Relaxed structures from a DFT study of As on Al's site at the Al core of the 30° Shockley partial in AlAs (F-43m)

They can include metastable forms and reference structures, such as a clean host or a free molecule. Learned potentials proposed many of the starting structures, and made any amorphous part.

The defect in the dipole's cell (Al287As289, charge +2), relaxed in r2SCAN:
576
Lattice="21.4726 -19.6914 0.9582 20.3661 19.6914 -0.876 0 0 16.0645" pbc="T T T"
As 12.513 9.418 -0.376
Al 14.848 10.232 -0.258
Al 28.766 10.236 -0.31
As 17.215 6.142 -0.205
As 24.18 6.134 -0.175
Al 19.538 6.952 -0.172
Al 26.486 6.955 -0.225
As 19.512 9.41 -0.186
As 26.463 9.406 -0.233
Al 21.832 10.224 -0.18
As 14.874 12.703 -0.235
Al 17.211 13.509 -0.156
Al 24.148 13.499 -0.175
Al 17.283 3.687 -0.138
Al 24.243 3.682 -0.114
As 21.834 12.683 -0.144
As 17.272 15.973 -0.065
As 24.17 15.957 -0.098
Al 15.238 0.415 0.039
Al 22.063 0.401 0.03
Al 19.609 16.806 -0.043
As 12.993 -0.462 0.127
Al 26.911 -2.864 0.233
Al 13.016 -2.925 0.282
As 29.344 -6.952 0.384
As 31.707 -3.605 0.388
Al 10.745 -6.308 0.467
Al 31.673 -6.102 0.478
As 10.78 -3.898 0.472
As 8.403 -7.016 0.595
Al 6.103 -2.902 0.714
Al 34.06 -2.825 0.836
As 6.147 -0.43 0.853
Al 3.909 0.444 0.96
As 41.256 -0.42 1.057
Al 38.957 0.415 1.125
As 4.236 2.886 1.21
As 34.203 -0.381 1.25
Al 6.597 3.685 1.275
As 6.654 6.147 1.375
Al 34.545 3.775 1.499
As 34.589 6.213 1.52
Al 9 6.931 1.555
Al 11.346 10.258 1.61
As 11.439 2.818 1.665
As 32.248 3.011 1.656
As 13.705 6.138 1.709
Al 29.958 6.993 1.654
As 29.945 9.438 1.669
As 9.596 -0.616 1.758
Al 13.762 3.678 1.784
Al 27.708 3.693 1.847
As 20.704 6.134 1.843
As 27.663 6.146 1.769
Al 16.036 6.956 1.788
Al 23.019 6.951 1.835
As 16.019 9.419 1.763
As 22.991 9.406 1.823
Al 18.348 10.23 1.819
Al 25.304 10.221 1.785
As 25.299 12.675 1.816
As 30.093 -0.435 1.932
As 18.455 2.861 1.892
As 25.416 2.858 1.893
Al 20.771 3.678 1.904
As 18.362 12.692 1.855
Al 20.687 13.51 1.873
Al 23.058 16.804 1.936
As 23.265 -0.422 2.033
Al 25.567 0.405 2.003
As 20.737 15.971 1.959
As 16.306 -0.416 2.102
Al 11.786 0.403 2.055
Al 18.608 0.409 2.055
As 18.757 -16.817 2.213
Al 21.078 -15.984 2.172
As 21.144 -13.526 2.248
As 21.083 -3.691 2.18
Al 16.439 -2.872 2.211
Al 23.398 -2.876 2.183
Al 16.536 -12.679 2.314
Al 23.47 -12.707 2.257
As 16.535 -10.229 2.334
As 23.492 -10.247 2.284
Al 18.851 -9.417 2.287
Al 25.82 -9.435 2.327
As 18.826 -6.961 2.269
As 25.813 -6.972 2.298
Al 21.143 -6.147 2.251
As 14.141 -3.708 2.309
As 28.099 -3.694 2.275
Al 30.416 -2.845 2.315
Al 32.216 0.665 2.331
Al 14.183 -6.166 2.351
Al 28.139 -6.156 2.369
Al 9.565 -3.017 2.398
As 30.495 -10.279 2.468
Al 11.896 -9.451 2.465
As 11.882 -7.006 2.497
As 32.842 -6.95 2.516
Al 7.241 -6.208 2.615
Al 35.184 -6.165 2.728
As 7.255 -3.758 2.671
Al 7.499 0.413 2.739
As 35.244 -3.7 2.82
Al 37.598 -2.887 2.913
As 2.83 -0.422 2.973
Al 0.539 0.421 3.03
As 37.812 -0.43 3.119
Al 35.521 0.38 3.236
As 7.818 2.823 3.268
As 35.666 2.86 3.452
Al 33.433 7.01 3.547
Al 10.188 3.589 3.607
As 10.181 6.074 3.592
As 12.512 9.415 3.641
Al 31.136 3.83 3.691
As 31.107 6.256 3.664
Al 12.51 6.936 3.695
Al 28.783 10.236 3.697
As 14.942 2.856 3.831
As 28.887 2.859 3.83
As 17.209 6.135 3.811
As 24.192 6.136 3.838
Al 19.533 6.95 3.844
Al 26.499 6.963 3.784
As 19.513 9.41 3.828
As 26.472 9.415 3.78
Al 14.847 10.23 3.763
Al 21.833 10.228 3.834
As 14.869 12.699 3.789
Al 24.162 13.511 3.839
As 21.947 2.857 3.919
Al 17.272 3.676 3.881
Al 24.25 3.68 3.896
As 21.845 12.69 3.869
Al 17.203 13.508 3.866
As 24.216 15.975 3.914
As 26.69 -0.426 4.045
Al 22.1 0.404 4.034
Al 28.984 0.385 3.972
As 17.258 15.971 3.963
Al 19.591 16.803 3.98
As 19.802 -0.419 4.053
Al 15.083 0.408 4.077
As 22.22 -16.811 4.173
Al 17.606 -15.986 4.236
Al 24.554 -15.983 4.182
As 17.611 -3.695 4.214
As 24.574 -3.7 4.213
Al 19.916 -2.873 4.18
Al 26.891 -2.874 4.248
As 12.747 -0.43 4.191
As 17.672 -13.525 4.303
As 24.627 -13.524 4.267
Al 19.99 -12.702 4.265
Al 26.961 -12.711 4.331
As 20.004 -10.243 4.292
As 26.996 -10.245 4.348
Al 22.325 -9.427 4.288
As 15.357 -6.972 4.344
As 22.308 -6.968 4.268
Al 24.631 -6.158 4.292
Al 17.666 -6.15 4.279
Al 12.958 -2.884 4.302
As 13.072 -10.246 4.444
Al 15.38 -9.422 4.354
As 29.345 -6.952 4.399
As 31.706 -3.593 4.383
Al 29.331 -9.432 4.453
Al 10.69 -6.149 4.489
Al 31.672 -6.089 4.488
As 10.646 -3.66 4.502
As 8.398 -7.002 4.607
Al 6.174 -2.9 4.723
Al 34.082 -2.857 4.83
As 6.43 -0.434 4.818
Al 4.089 0.412 4.944
Al 32.279 0.667 4.916
As 41.208 -0.424 5.098
Al 38.919 0.416 5.169
As 4.265 2.869 5.215
As 34.412 -0.446 5.274
Al 6.615 3.674 5.273
As 6.663 6.139 5.379
Al 34.569 3.769 5.478
As 34.598 6.21 5.532
Al 9.004 6.93 5.564
Al 11.345 10.259 5.624
As 11.395 2.787 5.706
As 32.285 2.998 5.666
As 13.693 6.118 5.728
Al 29.947 7.016 5.689
As 29.939 9.456 5.699
Al 13.738 3.652 5.81
Al 27.705 3.694 5.816
As 27.658 6.149 5.785
Al 16.028 6.943 5.805
Al 23.021 6.949 5.844
As 16.017 9.407 5.779
As 22.991 9.404 5.837
Al 18.347 10.222 5.834
Al 25.303 10.217 5.797
As 25.294 12.67 5.835
As 18.46 2.861 5.903
As 25.411 2.859 5.908
Al 20.774 3.678 5.915
As 20.707 6.134 5.856
As 18.367 12.684 5.867
Al 20.691 13.507 5.885
Al 23.066 16.808 5.938
As 30.274 -0.369 5.97
Al 18.623 0.409 6.035
Al 25.531 0.404 6.035
As 20.746 15.969 5.965
As 16.327 -0.422 6.053
As 23.239 -0.425 6.069
As 18.746 -16.815 6.228
Al 21.069 -15.982 6.19
As 21.078 -3.693 6.204
Al 16.441 -2.876 6.209
Al 23.39 -2.879 6.202
As 21.141 -13.523 6.265
Al 16.54 -12.678 6.325
Al 23.466 -12.7 6.274
As 23.493 -10.24 6.299
Al 18.851 -9.416 6.306
Al 25.822 -9.428 6.344
As 18.824 -6.961 6.291
As 25.82 -6.964 6.313
Al 21.14 -6.15 6.271
As 14.143 -3.714 6.286
As 28.12 -3.675 6.282
Al 30.44 -2.804 6.312
Al 11.656 0.388 6.273
As 16.536 -10.228 6.356
Al 11.894 -9.449 6.449
As 11.884 -7.006 6.445
Al 14.187 -6.169 6.351
Al 28.147 -6.143 6.38
As 30.497 -10.281 6.482
As 32.837 -6.948 6.529
Al 7.237 -6.221 6.639
Al 9.537 -3.014 6.635
As 7.232 -3.775 6.723
Al 35.179 -6.167 6.753
As 35.228 -3.699 6.855
Al 37.582 -2.883 6.939
As 2.866 -0.416 6.922
Al 0.571 0.421 7.004
Al 7.365 0.438 6.961
As 37.763 -0.421 7.183
As 9.538 -0.607 7.257
Al 35.478 0.45 7.293
As 7.779 2.858 7.305
As 35.669 2.9 7.471
Al 33.43 7.017 7.55
Al 10.165 3.607 7.637
As 10.172 6.086 7.61
Al 31.11 3.763 7.66
As 31.118 6.207 7.676
Al 12.507 6.938 7.71
As 12.513 9.415 7.654
Al 28.767 10.238 7.718
As 14.964 2.858 7.844
As 28.851 2.89 7.836
As 17.215 6.142 7.826
Al 26.487 6.956 7.796
As 19.513 9.409 7.845
As 26.463 9.407 7.797
Al 14.85 10.224 7.778
Al 21.832 10.224 7.849
As 14.878 12.692 7.802
Al 29.023 0.447 7.907
As 21.939 2.856 7.937
Al 17.283 3.686 7.892
Al 24.243 3.681 7.907
As 24.181 6.134 7.855
Al 19.538 6.952 7.858
As 21.835 12.682 7.886
Al 17.214 13.503 7.878
Al 24.149 13.499 7.856
As 24.171 15.957 7.933
As 26.737 -0.417 8.04
As 17.278 15.966 7.967
Al 19.614 16.803 7.992
As 19.758 -0.417 8.078
Al 15.238 0.415 8.07
Al 22.062 0.401 8.057
As 22.231 -16.812 8.179
Al 24.564 -15.985 8.186
As 17.591 -3.69 8.233
As 24.582 -3.693 8.227
Al 19.901 -2.871 8.197
Al 26.9 -2.87 8.248
As 12.994 -0.462 8.159
Al 17.621 -15.979 8.256
As 17.676 -13.521 8.32
As 24.631 -13.526 8.275
Al 19.994 -12.699 8.282
Al 26.967 -12.722 8.341
As 20.008 -10.241 8.309
Al 22.329 -9.425 8.306
As 22.313 -6.966 8.284
Al 24.636 -6.154 8.305
Al 17.654 -6.146 8.297
Al 13.017 -2.924 8.314
As 26.996 -10.253 8.361
Al 15.369 -9.418 8.369
As 15.341 -6.964 8.363
As 29.34 -6.957 8.413
As 31.685 -3.605 8.398
As 13.051 -10.226 8.459
Al 29.33 -9.438 8.467
Al 10.745 -6.307 8.499
Al 31.667 -6.101 8.504
As 10.78 -3.897 8.504
As 8.403 -7.015 8.626
Al 6.104 -2.903 8.744
Al 34.037 -2.86 8.852
As 6.148 -0.43 8.885
Al 3.911 0.443 8.992
As 41.274 -0.424 9.103
Al 38.98 0.413 9.164
As 4.236 2.886 9.242
As 34.221 -0.394 9.279
Al 6.598 3.685 9.307
As 6.654 6.146 9.407
Al 34.577 3.777 9.498
As 34.591 6.212 9.541
Al 9 6.93 9.588
Al 11.348 10.252 9.64
As 11.439 2.818 9.697
As 32.255 3.041 9.693
As 13.706 6.138 9.74
Al 29.945 7.017 9.682
As 29.939 9.456 9.71
As 9.597 -0.616 9.789
Al 13.762 3.678 9.816
Al 27.69 3.706 9.841
As 27.655 6.157 9.801
Al 16.037 6.952 9.822
As 16.022 9.414 9.798
Al 25.303 10.222 9.814
As 25.299 12.676 9.847
As 18.454 2.861 9.923
As 25.405 2.862 9.923
Al 20.769 3.679 9.933
As 20.703 6.134 9.874
Al 23.017 6.952 9.862
As 22.991 9.407 9.854
Al 18.351 10.225 9.851
As 18.367 12.687 9.888
Al 20.691 13.507 9.905
As 30.086 -0.435 9.98
Al 25.544 0.409 10.024
As 20.742 15.968 9.992
Al 23.063 16.803 9.969
As 16.305 -0.416 10.134
As 23.25 -0.423 10.069
Al 11.786 0.403 10.087
Al 18.606 0.409 10.086
Al 32.201 0.678 10.134
As 18.768 -16.818 10.239
Al 21.088 -15.983 10.203
As 21.081 -3.692 10.214
Al 16.439 -2.872 10.243
Al 23.395 -2.877 10.215
As 21.147 -13.525 10.281
Al 16.541 -12.679 10.338
Al 23.472 -12.706 10.289
As 23.493 -10.246 10.316
Al 18.851 -9.417 10.319
As 18.826 -6.962 10.302
As 25.813 -6.971 10.329
Al 21.142 -6.148 10.283
As 14.141 -3.707 10.342
As 28.094 -3.692 10.3
Al 30.415 -2.864 10.335
As 16.535 -10.23 10.365
Al 25.821 -9.434 10.358
Al 14.183 -6.164 10.384
Al 28.14 -6.158 10.396
Al 9.565 -3.016 10.43
As 30.496 -10.28 10.501
Al 11.895 -9.447 10.497
As 11.882 -7.002 10.531
As 32.843 -6.954 10.541
Al 7.24 -6.207 10.646
As 7.255 -3.757 10.703
Al 35.186 -6.174 10.759
As 35.243 -3.698 10.844
Al 7.5 0.413 10.771
Al 37.606 -2.904 10.942
As 2.839 -0.424 11.01
Al 0.552 0.421 11.069
As 37.816 -0.444 11.163
Al 35.552 0.411 11.228
As 7.818 2.823 11.3
As 35.693 2.871 11.461
Al 10.188 3.589 11.64
As 10.181 6.074 11.624
Al 33.441 7.007 11.567
Al 31.08 3.865 11.671
As 31.104 6.277 11.698
Al 12.511 6.935 11.727
As 12.514 9.414 11.673
Al 28.776 10.247 11.733
As 17.209 6.133 11.844
Al 26.489 6.969 11.813
As 26.468 9.42 11.813
Al 14.848 10.228 11.795
As 14.871 12.7 11.821
Al 28.917 0.431 11.948
As 14.942 2.856 11.864
As 28.853 2.888 11.853
Al 17.272 3.675 11.914
Al 24.24 3.686 11.924
As 24.185 6.139 11.87
Al 19.534 6.949 11.876
As 19.514 9.408 11.862
Al 21.834 10.227 11.867
As 21.847 12.688 11.902
Al 17.209 13.502 11.898
Al 24.164 13.509 11.872
As 24.218 15.974 11.948
As 21.941 2.858 11.951
As 17.264 15.966 11.994
Al 19.598 16.801 12.012
As 19.794 -0.42 12.087
As 26.663 -0.428 12.078
Al 15.083 0.408 12.109
Al 22.088 0.405 12.067
As 22.224 -16.81 12.207
Al 24.558 -15.982 12.216
As 17.609 -3.697 12.247
As 24.577 -3.697 12.247
Al 19.914 -2.875 12.213
As 12.746 -0.429 12.224
Al 17.641 -15.978 12.262
As 17.675 -13.521 12.333
As 24.629 -13.522 12.301
Al 19.995 -12.699 12.297
As 20.005 -10.24 12.325
Al 22.328 -9.425 12.321
As 22.31 -6.966 12.301
Al 17.665 -6.152 12.312
Al 24.634 -6.156 12.324
Al 12.958 -2.883 12.335
Al 26.895 -2.877 12.274
Al 26.963 -12.71 12.364
As 26.997 -10.243 12.38
Al 15.38 -9.424 12.385
As 15.356 -6.974 12.376
As 29.345 -6.95 12.43
As 31.701 -3.614 12.403
As 13.071 -10.25 12.475
Al 29.331 -9.433 12.486
Al 10.69 -6.147 12.523
Al 31.679 -6.118 12.52
As 10.645 -3.658 12.535
As 8.395 -6.994 12.643
Al 6.176 -2.9 12.757
Al 34.055 -2.897 12.844
As 6.434 -0.434 12.851
As 32.235 0.694 12.859
Al 4.095 0.413 12.979
As 41.207 -0.425 13.13
Al 38.923 0.425 13.206
As 4.267 2.869 13.249
As 34.369 -0.406 13.292
Al 6.616 3.675 13.306
As 6.664 6.14 13.411
Al 34.634 3.751 13.497
As 32.282 3.019 13.644
As 34.583 6.191 13.561
Al 9.005 6.931 13.597
As 11.395 2.788 13.739
Al 29.936 7.023 13.725
As 29.937 9.459 13.731
Al 11.349 10.256 13.657
Al 13.739 3.653 13.843
As 13.694 6.119 13.761
As 27.649 6.159 13.817
Al 16.028 6.943 13.838
As 16.018 9.408 13.812
Al 25.302 10.218 13.833
As 30.238 -0.37 13.931
As 18.46 2.861 13.937
As 25.397 2.864 13.939
Al 27.68 3.71 13.855
As 20.705 6.134 13.89
Al 23.018 6.95 13.88
As 22.989 9.405 13.871
Al 18.348 10.222 13.867
As 18.368 12.684 13.901
As 25.293 12.67 13.87
Al 20.692 13.507 13.917
Al 20.773 3.678 13.951
As 20.747 15.969 13.999
Al 23.067 16.808 13.971
As 16.325 -0.423 14.087
As 23.229 -0.426 14.1
Al 18.62 0.408 14.07
Al 25.515 0.412 14.073
Al 21.077 -15.978 14.224
As 21.078 -3.694 14.236
Al 16.439 -2.877 14.242
Al 23.391 -2.879 14.237
As 18.751 -16.809 14.265
As 21.144 -13.519 14.298
Al 23.47 -12.695 14.307
As 23.499 -10.233 14.332
Al 18.848 -9.422 14.338
As 18.822 -6.966 14.324
As 25.832 -6.948 14.346
Al 21.139 -6.151 14.303
As 14.142 -3.715 14.319
As 28.141 -3.639 14.317
Al 11.656 0.388 14.306
Al 16.538 -12.689 14.357
As 16.53 -10.238 14.387
Al 25.829 -9.419 14.378
Al 14.187 -6.17 14.384
Al 28.165 -6.128 14.416
Al 30.497 -2.854 14.368
As 30.498 -10.279 14.515
Al 11.894 -9.452 14.482
As 11.884 -7.009 14.477
As 32.842 -6.949 14.565
Al 7.235 -6.218 14.676
Al 9.537 -3.013 14.668
Al 35.181 -6.155 14.777
As 7.232 -3.773 14.758
As 35.224 -3.673 14.878
Al 37.587 -2.883 14.965
As 2.866 -0.416 14.954
Al 0.571 0.422 15.036
Al 7.366 0.438 14.995
As 37.72 -0.416 15.185
As 9.539 -0.607 15.291
As 7.78 2.858 15.338
Al 35.443 0.481 15.397
As 35.664 2.919 15.524
As 10.173 6.087 15.643
Al 33.434 7.008 15.594
Al 10.165 3.607 15.67
As 31.127 6.181 15.679
Al 12.507 6.94 15.743
Al 31.096 3.733 15.753
As 14.965 2.858 15.877
As 28.833 2.896 15.864
As 26.748 -0.413 16.049
Al 29.034 0.47 16.001
As 21.94 2.855 15.972
As 19.758 -0.417 16.111
As 22.23 -16.811 16.215
Al 24.565 -15.984 16.219
Al 19.901 -2.872 16.23
Al 17.626 -15.973 16.294
As 24.631 -13.524 16.307
Al 19.993 -12.697 16.315
As 20.009 -10.239 16.341
Al 22.33 -9.423 16.338
As 22.317 -6.963 16.315
Al 17.653 -6.148 16.329
Al 24.64 -6.149 16.34
As 17.591 -3.691 16.265
As 24.591 -3.688 16.258
As 17.673 -13.517 16.355
Al 26.968 -12.72 16.373
As 26.998 -10.25 16.394
Al 15.367 -9.423 16.403
As 15.34 -6.968 16.395
As 13.05 -10.235 16.489
Al 29.331 -9.435 16.499
